PBE0-D3(BJ)/SMD//B3LYP-D4 run on the aqueous cleavage of the Ge-Ge bond of GeH2F-GeH3 (a cluster model of germanium) by HF, 3 further explicit waters, etchant at 1 mol/L, associative path (remark: this method missed its lab check) finished: ΔG of the reactant complex vs. separated reactants (25 °C) = 23.9 kJ/mol, ΔGIM relative to the sum of the isolated reactants (adduct intermediate, T = 25 °C) = 47.2 kJ/mol, free energy of the second transition state (Ge–Ge bond breaking with hydrogen transfer) with respect to the isolated reactants at 25 °C = 139.2 kJ/mol, Gibbs free energy change from the separated reactants to the product complex at 25 °C = 27.3 kJ/mol
ωB97M-V/C-PCM//B3LYP-D4 run on reaction of HF with GeH₂(SiH₃)–SiH₃ (model compound for SiGe) that cleaves the Ge–Si linkage in aqueous solution, 3 additional explicit water molecules, 1 M etchant, direct pathway without adduct formation (remark: this method missed its lab check) finished: ΔG of the reactant complex vs. separated reactants (25 °C) = 38.7 kJ/mol, Gibbs energy of the transition state relative to the separated reactants (Ge-F forms, Ge-O forms, Ge-Si breaks and H transfer, 25 °C) = 182.8 kJ/mol, Gibbs free energy change from the separated reactants to the product complex at 25 °C = 22.0 kJ/mol
LC-ωPBE-D3(BJ)/SMD//B3LYP-D4 run on aqueous cleavage of the Si-N bond of SiF3-N(SiH3)2 (a cluster model of silicon nitride) by NH2OH (by its O), associative pathway, 3 additional explicit waters, etchant concentration 1 mol/L (remark: this method missed its lab check) finished: ΔG of the reactant complex vs. separated reactants (25 °C) = 31.1 kJ/mol, first transition-state free energy with respect to infinitely separated reactants (silicon–oxygen bond formation and hydrogen transfer, 25 °C) = 42.3 kJ/mol, Gibbs free energy of the first intermediate (adduct) relative to the separated reactants at 25 °C = -26.9 kJ/mol, G_rel of the 2nd TS (2 H transfers, T = 25 °C, zero at isolated reactants) = 24.4 kJ/mol, G(INT2, adduct) − G(separated reactants) at 25 °C = 11.0 kJ/mol, ΔG‡ for Si-O bond formation via TS3 measured from the separated reactants at 25 °C = 31.6 kJ/mol
r2SCAN-D4/SMD//B3LYP-D4 run on the aqueous cleavage of the Si-N bond of Si(NH2)3-NH2 (a cluster model of silicon nitride) by water (helped by NH3), 3 further explicit waters, etchant at 1 mol/L, associative path (remark: this method missed its lab check) finished: ΔG of the reactant complex vs. separated reactants (25 °C) = 10.2 kJ/mol, Gibbs free energy of the first intermediate (adduct) relative to the separated reactants at 25 °C = 51.9 kJ/mol, G(INT2, adduct) − G(separated reactants) at 25 °C = -6.1 kJ/mol, ΔG(separated reactants → adduct IM3) at 25 °C = -6.0 kJ/mol, G(TS3, Si-N breaking) − ΣG(isolated reactants) at 25 °C = -4.4 kJ/mol, Gibbs free energy change from the separated reactants to the product complex at 25 °C = -59.9 kJ/mol
PBE0-D3(BJ)/SMD//B3LYP-D4 run on Si–N bond cleavage in Si(NH₂)₃-NHSiH₃ (a silicon nitride cluster model) by OH⁻ with N(CH₃)₄⁺ in aqueous solution, associative mechanism, 3 additional explicit waters, preformed etchant complex at 1 mol/L (remark: this method missed its lab check) finished: ΔG of the reactant complex vs. separated reactants (25 °C) = 19.4 kJ/mol, Gibbs free energy of the first transition state (Si-O bond formation) relative to the separated reactants at 25 °C = 71.4 kJ/mol, Gibbs free energy of the first intermediate (adduct) relative to the separated reactants at 25 °C = 31.6 kJ/mol, relative Gibbs energy of TS2 (hydrogen transfer, 25 °C, separated reactants as zero) = 31.5 kJ/mol, G(INT2, adduct) − G(separated reactants) at 25 °C = 15.8 kJ/mol, ΔG(separated reactants → adduct IM3) at 25 °C = 63.1 kJ/mol
ωB97M-V/SMD//B3LYP-D4 run on the aqueous cleavage of the Si-O bond of Si(OH)2-O in the ring Si(OH)2O(SiH2O)3 (a cluster model of SiO2) by HF, 3 further explicit waters, etchant at 1 mol/L, associative path (remark: this method missed its lab check) finished: ΔG of the reactant complex vs. separated reactants (25 °C) = 24.3 kJ/mol, free energy of activation from the separated reactants to the first transition state at 25 °C (Si–F bond formation with 2 hydrogen transfers) = 55.4 kJ/mol, Gibbs free energy of the first intermediate (adduct) relative to the separated reactants at 25 °C = 37.6 kJ/mol, relative Gibbs energy of TS2 (hydrogen transfer, 25 °C, separated reactants as zero) = 43.5 kJ/mol, G(INT2, adduct) − G(separated reactants) at 25 °C = 43.0 kJ/mol, G(TS3, Si-O breaking) − ΣG(isolated reactants) at 25 °C = 43.8 kJ/mol
r2SCAN-D4/SMD//B3LYP-D4 run on aqueous reaction of H₃PO₄ with Si(NH₂)₃–NHSi(OH)₃ (a molecular model of silicon nitride) to cleave the Si–N linkage, associative pathway, 3 additional explicit waters, etchant concentration 1 mol/L (remark: this method missed its lab check) finished: ΔG of the reactant complex vs. separated reactants (25 °C) = -32.8 kJ/mol, first transition-state free energy with respect to infinitely separated reactants (silicon–oxygen bond formation and hydrogen transfer, 25 °C) = -4.5 kJ/mol, Gibbs free energy of the first intermediate (adduct) relative to the separated reactants at 25 °C = -88.7 kJ/mol, relative Gibbs energy of TS2 (hydrogen transfer, 25 °C, separated reactants as zero) = -47.3 kJ/mol, G(INT2, adduct) − G(separated reactants) at 25 °C = -62.3 kJ/mol, ΔG(separated reactants → adduct IM3) at 25 °C = -65.8 kJ/mol
ωB97M-V/C-PCM//B3LYP-D4 run on the aqueous cleavage of the Si-N bond of Si(NH2)3-N(SiH3)2 (a cluster model of silicon nitride) by H2PO4⁻, 3 further explicit waters, etchant at 1 mol/L, associative path (remark: this method missed its lab check) finished: ΔG of the reactant complex vs. separated reactants (25 °C) = 18.3 kJ/mol, Gibbs free energy of the first transition state (Si-O bond formation) relative to the separated reactants at 25 °C = 50.8 kJ/mol, Gibbs free energy of the first intermediate (adduct) relative to the separated reactants at 25 °C = -4.7 kJ/mol, relative Gibbs energy of TS2 (hydrogen transfer, 25 °C, separated reactants as zero) = 25.8 kJ/mol, G(INT2, adduct) − G(separated reactants) at 25 °C = 35.2 kJ/mol, G(TS3, Si-N breaking) − ΣG(isolated reactants) at 25 °C = 36.4 kJ/mol
PBE0-D3(BJ)/SMD//B3LYP-D4 run on the aqueous cleavage of the Si-Si bond of Si(OH)3-SiH3 (a cluster model of silicon) by HF, 1 further explicit water, etchant at 1 mol/L, associative path (remark: this method missed its lab check) finished: ΔG of the reactant complex vs. separated reactants (25 °C) = 15.3 kJ/mol, free energy of activation from the separated reactants to the first transition state at 25 °C (Si–F bond formation with 2 hydrogen transfers) = 79.6 kJ/mol, ΔGIM relative to the sum of the isolated reactants (adduct intermediate, T = 25 °C) = 21.8 kJ/mol, free energy of the second transition state (Si–Si bond breaking with hydrogen transfer) with respect to the isolated reactants at 25 °C = 99.6 kJ/mol, Gibbs free energy change from the separated reactants to the product complex at 25 °C = -95.8 kJ/mol
r2SCAN-D4/SMD//B3LYP-D4 run on Si(CH₃)(OH)₂–NHSiH₃ + H₃O⁺(aq) (Si–N acid hydrolysis, SiCN cluster model), associative pathway, 3 additional explicit waters, etchant concentration 1 mol/L (remark: this method missed its lab check) finished: ΔG of the reactant complex vs. separated reactants (25 °C) = 17.4 kJ/mol, Gibbs free energy of the first transition state (Si-O bond formation) relative to the separated reactants at 25 °C = 42.0 kJ/mol, ΔGIM relative to the sum of the isolated reactants (adduct intermediate, T = 25 °C) = 25.5 kJ/mol, ΔG(separated reactants → TS2) for Si–N bond cleavage with transfer of hydrogen at 25 °C = 32.8 kJ/mol, Gibbs free energy change from the separated reactants to the product complex at 25 °C = -33.8 kJ/mol
PBE0-D3(BJ)/SMD//B3LYP-D4 run on Si–Br bond cleavage by F⁻ in SiH₂(SiH₃)–Br (a cluster model of halogen-etched silicon) in aqueous solution, associative pathway, 3 additional explicit waters, etchant concentration 1 mol/L (remark: this method missed its lab check) finished: ΔG of the reactant complex vs. separated reactants (25 °C) = 34.9 kJ/mol, ΔGIM relative to the sum of the isolated reactants (adduct intermediate, T = 25 °C) = -24.7 kJ/mol, Gibbs free energy change from the separated reactants to the product complex at 25 °C = -43.9 kJ/mol
ωB97M-V/SMD//B3LYP-D4 run on the aqueous cleavage of the Al-O bond of Al(OH)2(H2O)-OAl(OH)2(H2O) (a cluster model of Al2O3) by water (helped by NH3), 3 further explicit waters, etchant at 1 mol/L, hydrolysis (remark: this method missed its lab check; includes the metal's uptake of water; the metal may hold too few waters; forms with a further bridge, which can be much lower, were left out) finished: ΔG of the reactant complex vs. separated reactants (25 °C) = -36.5 kJ/mol, ΔGTS relative to the free reactants for Al–O bond scission at 25 °C = 1.8 kJ/mol, Gibbs free energy change from the separated reactants to the product complex at 25 °C = -17.8 kJ/mol
r2SCAN-D4/SMD//B3LYP-D4 run on the aqueous cleavage of the Ta-O bond of TaO(OH)2-OTaO(OH)2 (a cluster model of Ta2O5) by HF2⁻ with NH4⁺, 3 further explicit waters, etchant at 1 mol/L, its parts already together, a path on which the metal first binds the new group (remark: this method missed its lab check; includes the metal's uptake of water; the metal may hold too few waters; forms with a further bridge, which can be much lower, were left out) finished: ΔG of the reactant complex vs. separated reactants (25 °C) = -56.3 kJ/mol, Gibbs free energy of the first transition state (Ta-F bond formation) relative to the separated reactants at 25 °C = -47.0 kJ/mol, relative free energy ΔG of IM1 at 25 °C (bond still intact, new ligand other than water at the metal centre, separated reactants taken as zero) = -109.2 kJ/mol, Gibbs energy of the Ta–F bond-forming transition state (TS2) at 25 °C measured from the reactants at infinite separation = -85.9 kJ/mol, Gibbs free energy change at 25 °C from the separated reactants to the second intermediate, with the bond intact and a new non-water ligand on the metal center = -155.1 kJ/mol, Gibbs energy ΔG of transition state 3 (involving 3 hydrogen transfers) at 25 °C referenced to the reactants at infinite separation = -107.5 kJ/mol
r2SCAN-D4/SMD//B3LYP-D4 run on silicon–bromine bond cleavage by NH₃ in aqueous media on a halogen-etched silicon surface modeled as a Si(SiH₃)₃–Br cluster, associative pathway, 3 additional explicit waters, etchant concentration 1 mol/L (remark: this method missed its lab check) finished: ΔG of the reactant complex vs. separated reactants (25 °C) = 27.3 kJ/mol, Gibbs free energy of the first transition state (Si-N bond formation) relative to the separated reactants at 25 °C = 47.9 kJ/mol, ΔGIM relative to the sum of the isolated reactants (adduct intermediate, T = 25 °C) = 1.7 kJ/mol, Gibbs free energy change from the separated reactants to the product complex at 25 °C = 6.5 kJ/mol
r2SCAN-D4/SMD//B3LYP-D4 run on aqueous cleavage of the Si-O bond of Si(OSiH3)2(CH3)-OSiH3 (a cluster model of a low-k organosilicate) by NH2OH (by its O), associative pathway, 3 additional explicit waters, etchant concentration 1 mol/L (remark: this method missed its lab check) finished: ΔG of the reactant complex vs. separated reactants (25 °C) = 27.6 kJ/mol, Gibbs free energy of the first transition state (Si-O bond formation) relative to the separated reactants at 25 °C = 50.6 kJ/mol, ΔGIM relative to the sum of the isolated reactants (adduct intermediate, T = 25 °C) = 48.1 kJ/mol, ΔG(separated reactants → TS2) for Si–O bond cleavage with transfer of hydrogen at 25 °C = 87.9 kJ/mol, Gibbs free energy change from the separated reactants to the product complex at 25 °C = 48.2 kJ/mol
r2SCAN-D4/SMD//B3LYP-D4 run on reaction of HF with Ge(OH)₃–SnH₃ (model compound for GeSn) that cleaves the Ge–Sn linkage in aqueous solution, associative pathway, 3 additional explicit waters, etchant concentration 1 mol/L (remark: this method missed its lab check) finished: ΔG of the reactant complex vs. separated reactants (25 °C) = 15.5 kJ/mol, Gibbs free energy of the first transition state (Ge-F bond formation) relative to the separated reactants at 25 °C = 48.0 kJ/mol, Gibbs free energy of the first intermediate (adduct) relative to the separated reactants at 25 °C = 37.6 kJ/mol, ΔG of the second intermediate vs. separated reactants (bond broken, new group bound to the center, 25 °C) = 110.0 kJ/mol, free energy of the H-transfer transition state TS3 relative to the isolated reactants at 25 °C = 116.3 kJ/mol, Gibbs free energy change from the separated reactants to the product complex at 25 °C = 33.2 kJ/mol
ωB97M-V/SMD//B3LYP-D4 run on the aqueous cleavage of the Si-O bond of Si(OH)3-OSn(OH)3 (a cluster model of a silicate of Sn) by acid hydrolysis with H3O⁺, 3 further explicit waters, etchant at 1 mol/L, associative path (remark: this method missed its lab check; includes the metal's uptake of water; the metal may hold too few waters; forms with a further bridge, which can be much lower, were left out) finished: ΔG of the reactant complex vs. separated reactants (25 °C) = -43.4 kJ/mol, Gibbs free energy of the first transition state (Si-O bond formation) relative to the separated reactants at 25 °C = 12.8 kJ/mol, Gibbs free energy of the first intermediate (adduct) relative to the separated reactants at 25 °C = 11.3 kJ/mol, relative Gibbs energy of TS2 (hydrogen transfer, 25 °C, separated reactants as zero) = 20.4 kJ/mol, G(INT2, adduct) − G(separated reactants) at 25 °C = 2.5 kJ/mol, G(TS3, Si-O breaking) − ΣG(isolated reactants) at 25 °C = 8.9 kJ/mol
ωB97M-V/SMD//B3LYP-D4 run on the aqueous cleavage of the Si-N bond of Si(CH3)2(NH2)-NHSiH3 (a cluster model of SiCN) by acid hydrolysis with H3O⁺, 3 further explicit waters, etchant at 1 mol/L, associative path (remark: this method missed its lab check) finished: ΔG of the reactant complex vs. separated reactants (25 °C) = -26.5 kJ/mol, free energy of activation from the separated reactants to the first transition state at 25 °C (Si–O bond formation with 2 hydrogen transfers) = 20.5 kJ/mol, Gibbs free energy of the first intermediate (adduct) relative to the separated reactants at 25 °C = 14.1 kJ/mol, relative Gibbs energy of TS2 (hydrogen transfer, 25 °C, separated reactants as zero) = 14.2 kJ/mol, G(INT2, adduct) − G(separated reactants) at 25 °C = -41.4 kJ/mol, G(TS3, Si-N breaking) − ΣG(isolated reactants) at 25 °C = -31.2 kJ/mol
ωB97M-V/C-PCM//B3LYP-D4 run on water-induced Ga–As bond scission in aqueous Ga(OH)₂(H₂O)-AsH₂ (a molecular model of GaAs), model with 2 extra explicit waters, bond hydrolysis in pure water (remark: this method missed its lab check; includes the metal's uptake of water; the metal may hold too few waters) finished: ΔG of the reactant complex vs. separated reactants (25 °C) = -11.4 kJ/mol, free energy of activation for step 1 (hydrogen transfer) relative to the separate reactants at 25 °C = 80.3 kJ/mol, free-energy change at 25 °C from the separated reactants to the intermediate with the bond unbroken and no new group besides water on the metal = 51.2 kJ/mol, Gibbs free energy change from the separated reactants to the product complex at 25 °C = 12.7 kJ/mol
ωB97M-V/C-PCM//B3LYP-D4 run on Si-Si oxidation by H₂O₂(aq) at SiH₂-Si (edge of H-passivated Si10 cage, Si(100) cluster model), explicit solvation by 3 extra waters, 1 molar etchant, oxidation in more than one elementary step (remark: this method missed its lab check) finished: ΔG of the reactant complex vs. separated reactants (25 °C) = 37.3 kJ/mol, Gibbs energy change on forming the intermediate (bond not yet broken) from the isolated reactants at 25 °C = 118.8 kJ/mol, Gibbs free energy of TS2 (Si–O bond formation, Si–Si and O–O bond cleavage) relative to the separated reactants at 25 °C = 142.0 kJ/mol, Gibbs free energy change from the separated reactants to the product complex at 25 °C = -437.8 kJ/mol
PBE0-D3(BJ)/SMD//B3LYP-D4 run on H₃O⁺-promoted acid hydrolysis of the Si-Br bond of the halogen-etched Si model cluster SiH(SiH₃)₂-Br in water, associative pathway, 3 additional explicit waters, etchant concentration 1 mol/L (remark: this method missed its lab check; probably too high, as the hydronium must stay beside the bond) finished: ΔG of the reactant complex vs. separated reactants (25 °C) = 36.2 kJ/mol, ΔGIM relative to the sum of the isolated reactants (adduct intermediate, T = 25 °C) = 53.9 kJ/mol, ΔG(separated reactants → TS2) for Si–Br bond cleavage with transfer of hydrogen at 25 °C = 56.9 kJ/mol, Gibbs free energy change from the separated reactants to the product complex at 25 °C = 48.9 kJ/mol
PBE0-D3(BJ)/SMD//B3LYP-D4 run on Sn-N bond breaking by aqueous HCl etchant on surface-oxidized Sn nitride (surface cluster model Sn(OH)₃-NHSn(OH)₃), 1 M pre-complexed etchant, +3 explicit H2O, new metal-ligand bond forms first (remark: this method missed its lab check; includes the metal's uptake of water; the metal may hold too few waters; forms with a further bridge, which can be much lower, were left out) finished: ΔG of the reactant complex vs. separated reactants (25 °C) = -97.6 kJ/mol, Gibbs free energy of the first transition state (Sn-Cl bond formation) relative to the separated reactants at 25 °C = -76.2 kJ/mol, ΔG(separated reactants → intermediate) at 25 °C, with the bond still intact and a new ligand other than water on the metal = -118.5 kJ/mol, ΔG of TS2 vs. separated reactants (Sn–N cleavage, 25 °C) = -67.3 kJ/mol, Gibbs free energy change from the separated reactants to the product complex at 25 °C = -117.7 kJ/mol
r2SCAN-D4/SMD//B3LYP-D4 run on reaction of NH₃ with Si(OSiH₃)₃–OH (model compound for SiO₂) that cleaves the Si–O linkage in aqueous solution, associative pathway, 3 additional explicit waters, etchant concentration 1 mol/L (remark: this method missed its lab check) finished: ΔG of the reactant complex vs. separated reactants (25 °C) = 4.2 kJ/mol, Gibbs free energy of the first transition state (Si-N bond formation) relative to the separated reactants at 25 °C = 54.5 kJ/mol, Gibbs free energy of the first intermediate (adduct) relative to the separated reactants at 25 °C = 43.5 kJ/mol, Gibbs energy of the Si–O bond-forming transition state (TS2) at 25 °C measured from the reactants at infinite separation = 81.0 kJ/mol, G(INT2, adduct) − G(separated reactants) at 25 °C = 74.3 kJ/mol, Gibbs energy ΔG of transition state 3 (involving 3 hydrogen transfers) at 25 °C referenced to the reactants at infinite separation = 86.3 kJ/mol
PBE0-D3(BJ)/SMD//B3LYP-D4 run on attack of H₂PO₄⁻(aq) that breaks the Al–O bond of Al(OH)₂(H₂O)-OSi(OH)₃ (a cluster representing aluminum silicate), 1 M etchant, 3 more waters treated explicitly, bond from the metal to the incoming group forms first (remark: this method missed its lab check; includes the metal's uptake of water; the metal may hold too few waters; forms with a further bridge, which can be much lower, were left out) finished: ΔG of the reactant complex vs. separated reactants (25 °C) = -37.9 kJ/mol, first transition-state free energy with respect to infinitely separated reactants (aluminum–oxygen bond formation and hydrogen transfer, 25 °C) = -7.8 kJ/mol, relative free energy ΔG of IM1 at 25 °C (bond still intact, new ligand other than water at the metal centre, separated reactants taken as zero) = -66.6 kJ/mol, Gibbs free energy change at 25 °C from the separated reactants to the second intermediate, with the bond intact and a new non-water ligand on the metal center = -26.9 kJ/mol, G(TS3, Al-O breaking) − ΣG(isolated reactants) at 25 °C = -18.6 kJ/mol, Gibbs free energy change from the separated reactants to the product complex at 25 °C = -48.4 kJ/mol